Simulation summary

r²SCAN run on tetragonal Ru5WV4 (P4/mmm) finished: plasma frequency = 4.49 eV, Fermi-surface rms average of v_F = 3.20 ×10⁵ m/s, resistivity–mean free path product (ρλ) = 9.15 ×10⁻¹⁶ Ω m², plasma frequency along the direction where it is lowest = 2.89 eV, ω_p,max = 5.10 eV, resistivity × MFP along the best axis = 7.21 ×10⁻¹⁶ Ω m²
r²SCAN run on monoclinic MnCuTlTeSe2 (P2_1/m) finished: plasma frequency = 2.29 eV, Fermi-surface rms average of v_F = 3.69 ×10⁵ m/s, resistivity–mean free path product (ρλ) = 37.1 ×10⁻¹⁶ Ω m², plasma frequency along the direction where it is lowest = 1.63 eV, ω_p,max = 3.01 eV, resistivity × MFP along the best axis = 21.7 ×10⁻¹⁶ Ω m²
r²SCAN run on hexagonal Pt5W (P-62m) finished: plasma frequency = 4.15 eV, Fermi-surface rms average of v_F = 3.18 ×10⁵ m/s, resistivity–mean free path product (ρλ) = 10.0 ×10⁻¹⁶ Ω m², plasma frequency along the direction where it is lowest = 3.34 eV, ω_p,max = 4.50 eV, resistivity × MFP along the best axis = 8.69 ×10⁻¹⁶ Ω m²
r²SCAN run on Ca6TaO8 (Fm-3m) finished: plasma frequency = 2.08 eV, Fermi-surface rms average of v_F = 2.73 ×10⁵ m/s, resistivity–mean free path product (ρλ) = 32.2 ×10⁻¹⁶ Ω m², transport spin polarization P_t = 12 %
r²SCAN run on triclinic Pd4AcH6 (P1) finished: plasma frequency = 3.15 eV, Fermi-surface rms average of v_F = 6.10 ×10⁵ m/s, resistivity–mean free path product (ρλ) = 31.2 ×10⁻¹⁶ Ω m², plasma frequency along the direction where it is lowest = 2.66 eV, ω_p,max = 3.60 eV, resistivity × MFP along the best axis = 23.7 ×10⁻¹⁶ Ω m²
r²SCAN run on Zr2Pt2Zn15 (R-3m) finished: plasma frequency = 3.33 eV, Fermi-surface rms average of v_F = 4.56 ×10⁵ m/s, resistivity–mean free path product (ρλ) = 22.8 ×10⁻¹⁶ Ω m², plasma frequency along the direction where it is lowest = 3.18 eV, ω_p,max = 3.62 eV, resistivity × MFP along the best axis = 20.3 ×10⁻¹⁶ Ω m²
r2SCAN+rVV10 run on monoclinic SnY3Se2 (C2/c) finished: plasma frequency = 3.61 eV, Fermi-surface rms average of v_F = 6.96 ×10⁵ m/s, resistivity–mean free path product (ρλ) = 26.8 ×10⁻¹⁶ Ω m², plasma frequency along the direction where it is lowest = 3.30 eV, ω_p,max = 3.76 eV, resistivity × MFP along the best axis = 24.4 ×10⁻¹⁶ Ω m²
r²SCAN run on rhombohedral ZnRu4Zr3 (R-3m) finished: plasma frequency = 4.16 eV, Fermi-surface rms average of v_F = 5.40 ×10⁵ m/s, resistivity–mean free path product (ρλ) = 16.8 ×10⁻¹⁶ Ω m², plasma frequency along the direction where it is lowest = 4.10 eV, ω_p,max = 4.28 eV, resistivity × MFP along the best axis = 15.3 ×10⁻¹⁶ Ω m²
r²SCAN run on tetragonal Zn3ScY2 (P4/mmm) finished: plasma frequency = 4.01 eV, Fermi-surface rms average of v_F = 3.87 ×10⁵ m/s, resistivity–mean free path product (ρλ) = 12.8 ×10⁻¹⁶ Ω m², plasma frequency along the direction where it is lowest = 3.48 eV, ω_p,max = 4.25 eV, resistivity × MFP along the best axis = 11.6 ×10⁻¹⁶ Ω m²
r²SCAN run on orthorhombic Au6MgCa (Pmm2) finished: plasma frequency = 6.29 eV, Fermi-surface rms average of v_F = 10.1 ×10⁵ m/s, resistivity–mean free path product (ρλ) = 13.1 ×10⁻¹⁶ Ω m², plasma frequency along the direction where it is lowest = 5.82 eV, ω_p,max = 6.73 eV, resistivity × MFP along the best axis = 12.0 ×10⁻¹⁶ Ω m²
r²SCAN run on orthorhombic SnAg4Mg (Cmmm) finished: plasma frequency = 7.03 eV, Fermi-surface rms average of v_F = 12.0 ×10⁵ m/s, resistivity–mean free path product (ρλ) = 12.2 ×10⁻¹⁶ Ω m², plasma frequency along the direction where it is lowest = 6.87 eV, ω_p,max = 7.17 eV, resistivity × MFP along the best axis = 11.5 ×10⁻¹⁶ Ω m²
r²SCAN run on tetragonal PdRh4La6 (I-42m) finished: plasma frequency = 2.92 eV, Fermi-surface rms average of v_F = 3.73 ×10⁵ m/s, resistivity–mean free path product (ρλ) = 23.2 ×10⁻¹⁶ Ω m², plasma frequency along the direction where it is lowest = 2.51 eV, ω_p,max = 3.10 eV, resistivity × MFP along the best axis = 21.0 ×10⁻¹⁶ Ω m²
r²SCAN run on tetragonal Ga4PtPd3Ca2 (P-4m2) finished: plasma frequency = 4.56 eV, Fermi-surface rms average of v_F = 5.54 ×10⁵ m/s, resistivity–mean free path product (ρλ) = 14.1 ×10⁻¹⁶ Ω m², plasma frequency along the direction where it is lowest = 4.04 eV, ω_p,max = 4.81 eV, resistivity × MFP along the best axis = 12.0 ×10⁻¹⁶ Ω m²
r²SCAN run on Sr2Mg6Sn3 (P-62m) finished: plasma frequency = 2.38 eV, Fermi-surface rms average of v_F = 4.69 ×10⁵ m/s, resistivity–mean free path product (ρλ) = 43.1 ×10⁻¹⁶ Ω m², plasma frequency along the direction where it is lowest = 1.74 eV, ω_p,max = 3.30 eV, resistivity × MFP along the best axis = 23.8 ×10⁻¹⁶ Ω m²
r²SCAN run on tetragonal GaYLa2C (P4/mmm) finished: plasma frequency = 1.64 eV, Fermi-surface rms average of v_F = 2.58 ×10⁵ m/s, resistivity–mean free path product (ρλ) = 51.9 ×10⁻¹⁶ Ω m², plasma frequency along the direction where it is lowest = 1.53 eV, ω_p,max = 1.70 eV, resistivity × MFP along the best axis = 50.4 ×10⁻¹⁶ Ω m²
r²SCAN run on orthorhombic SnGaSc4O (Cmcm) finished: plasma frequency = 1.48 eV, Fermi-surface rms average of v_F = 1.78 ×10⁵ m/s, resistivity–mean free path product (ρλ) = 49.3 ×10⁻¹⁶ Ω m², plasma frequency along the direction where it is lowest = 1.29 eV, ω_p,max = 1.58 eV, resistivity × MFP along the best axis = 41.3 ×10⁻¹⁶ Ω m²
r²SCAN run on tetragonal Pt2Hf2Mg (P4/mbm) finished: plasma frequency = 3.90 eV, Fermi-surface rms average of v_F = 4.14 ×10⁵ m/s, resistivity–mean free path product (ρλ) = 14.4 ×10⁻¹⁶ Ω m², plasma frequency along the direction where it is lowest = 3.22 eV, ω_p,max = 4.99 eV, resistivity × MFP along the best axis = 9.25 ×10⁻¹⁶ Ω m²
r²SCAN run on EuIrGe3 (I4mm) finished: plasma frequency = 3.23 eV, Fermi-surface rms average of v_F = 4.23 ×10⁵ m/s, resistivity–mean free path product (ρλ) = 21.0 ×10⁻¹⁶ Ω m², plasma frequency along the direction where it is lowest = 3.02 eV, ω_p,max = 3.62 eV, resistivity × MFP along the best axis = 16.1 ×10⁻¹⁶ Ω m²
r2SCAN+U run on rutile chromium dioxide (P4_2/mnm) finished: plasma frequency = 2.07 eV, Fermi-surface rms average of v_F = 3.35 ×10⁵ m/s, resistivity–mean free path product (ρλ) = 39.2 ×10⁻¹⁶ Ω m², plasma frequency along the direction where it is lowest = 1.81 eV, ω_p,max = 2.18 eV, resistivity × MFP along the best axis = 35.8 ×10⁻¹⁶ Ω m²; vs observed: CrO2 (rutile, P42/mnm): plasma energy 2 eV (film, approximate, decoupled (unscreened) plasma energy, optical reflectivity)
r²SCAN run on orthorhombic Zn2Pd5As (Pbam) finished: plasma frequency = 3.35 eV, Fermi-surface rms average of v_F = 4.30 ×10⁵ m/s, resistivity–mean free path product (ρλ) = 20.4 ×10⁻¹⁶ Ω m², plasma frequency along the direction where it is lowest = 2.70 eV, ω_p,max = 3.90 eV, resistivity × MFP along the best axis = 16.0 ×10⁻¹⁶ Ω m²
r²SCAN run on SrMg5Si3 (Cmcm) finished: plasma frequency = 0.62 eV, Fermi-surface rms average of v_F = 2.87 ×10⁵ m/s, resistivity–mean free path product (ρλ) = 388 ×10⁻¹⁶ Ω m², plasma frequency along the direction where it is lowest = 0.47 eV, ω_p,max = 0.78 eV, resistivity × MFP along the best axis = 257 ×10⁻¹⁶ Ω m²
r²SCAN run on tetragonal Pt2FeSc (P4/mmm) finished: plasma frequency = 4.34 eV, Fermi-surface rms average of v_F = 5.74 ×10⁵ m/s, resistivity–mean free path product (ρλ) = 16.0 ×10⁻¹⁶ Ω m², plasma frequency along the direction where it is lowest = 3.11 eV, ω_p,max = 6.10 eV, resistivity × MFP along the best axis = 7.94 ×10⁻¹⁶ Ω m²
r²SCAN run on tetragonal Ga2Ir2Ca (I4/mmm) finished: plasma frequency = 4.74 eV, Fermi-surface rms average of v_F = 7.25 ×10⁵ m/s, resistivity–mean free path product (ρλ) = 16.2 ×10⁻¹⁶ Ω m², plasma frequency along the direction where it is lowest = 4.41 eV, ω_p,max = 5.34 eV, resistivity × MFP along the best axis = 12.6 ×10⁻¹⁶ Ω m²
r²SCAN run on monoclinic Zn3Au2La2 (C2/m) finished: plasma frequency = 3.74 eV, Fermi-surface rms average of v_F = 4.81 ×10⁵ m/s, resistivity–mean free path product (ρλ) = 18.4 ×10⁻¹⁶ Ω m², plasma frequency along the direction where it is lowest = 3.29 eV, ω_p,max = 4.08 eV, resistivity × MFP along the best axis = 16.4 ×10⁻¹⁶ Ω m²
r²SCAN run on tetragonal IrCo3La2Si4 (P-4m2) finished: plasma frequency = 3.27 eV, Fermi-surface rms average of v_F = 3.92 ×10⁵ m/s, resistivity–mean free path product (ρλ) = 19.2 ×10⁻¹⁶ Ω m², plasma frequency along the direction where it is lowest = 2.75 eV, ω_p,max = 4.11 eV, resistivity × MFP along the best axis = 12.9 ×10⁻¹⁶ Ω m²
r²SCAN run on tetragonal AuPt3Sr2Sb4 (P-4m2) finished: plasma frequency = 4.09 eV, Fermi-surface rms average of v_F = 6.62 ×10⁵ m/s, resistivity–mean free path product (ρλ) = 21.3 ×10⁻¹⁶ Ω m², plasma frequency along the direction where it is lowest = 3.23 eV, ω_p,max = 4.46 eV, resistivity × MFP along the best axis = 18.3 ×10⁻¹⁶ Ω m²
r²SCAN run on Ba3NaSi23 silicon clathrate finished: plasma frequency = 1.70 eV, Fermi-surface rms average of v_F = 2.43 ×10⁵ m/s, resistivity–mean free path product (ρλ) = 44.4 ×10⁻¹⁶ Ω m²
r²SCAN run on monoclinic Zr5HfN6 (C2/m) finished: plasma frequency = 7.62 eV, Fermi-surface rms average of v_F = 9.18 ×10⁵ m/s, resistivity–mean free path product (ρλ) = 8.11 ×10⁻¹⁶ Ω m², plasma frequency along the direction where it is lowest = 7.43 eV, ω_p,max = 7.82 eV, resistivity × MFP along the best axis = 7.71 ×10⁻¹⁶ Ω m²
r²SCAN run on monoclinic BiSn2Ti8 (C2/m) finished: plasma frequency = 1.09 eV, Fermi-surface rms average of v_F = 1.14 ×10⁵ m/s, resistivity–mean free path product (ρλ) = 53.8 ×10⁻¹⁶ Ω m², plasma frequency along the direction where it is lowest = 0.82 eV, ω_p,max = 1.29 eV, resistivity × MFP along the best axis = 43.8 ×10⁻¹⁶ Ω m²
r²SCAN run on orthorhombic Pt4Pd3Rh (Immm) finished: plasma frequency = 7.22 eV, Fermi-surface rms average of v_F = 4.95 ×10⁵ m/s, resistivity–mean free path product (ρλ) = 5.18 ×10⁻¹⁶ Ω m², plasma frequency along the direction where it is lowest = 5.90 eV, ω_p,max = 8.03 eV, resistivity × MFP along the best axis = 4.12 ×10⁻¹⁶ Ω m²
r²SCAN run on tetragonal IrRhVTa (I-4m2) finished: plasma frequency = 4.36 eV, Fermi-surface rms average of v_F = 4.28 ×10⁵ m/s, resistivity–mean free path product (ρλ) = 12.0 ×10⁻¹⁶ Ω m², plasma frequency along the direction where it is lowest = 4.04 eV, ω_p,max = 4.52 eV, resistivity × MFP along the best axis = 11.2 ×10⁻¹⁶ Ω m²
r²SCAN run on tetragonal Co2PrAs2 (I4/mmm) finished: plasma frequency = 4.18 eV, Fermi-surface rms average of v_F = 5.23 ×10⁵ m/s, resistivity–mean free path product (ρλ) = 15.4 ×10⁻¹⁶ Ω m², plasma frequency along the direction where it is lowest = 3.84 eV, ω_p,max = 4.79 eV, resistivity × MFP along the best axis = 11.8 ×10⁻¹⁶ Ω m²